Cu$_3$TeS$_3$Cl (R3m), biaxial ε$_∥$ = -0.8%, (0001) plane
functional: SevenNet-0 (machine-learned potential)
min. optical phonon freq. at Γ (imag. as negative): 46.24 1/cm

SrMgCuSb2 (P3m1)
functional: DFT-PBE
average volume per atom: 28.1 A^3/atom

PbRu$_2$TiO$_6$ (R3)
functional: DFT-PBEsol
E$_f$: -1.47 eV atom⁻¹

LiCaSb (P4/nmm), biaxial ε$_∥$ = +3%, (001) plane
functional: DFT (r2SCAN)
theoretical smallest direct gap: 1.222 eV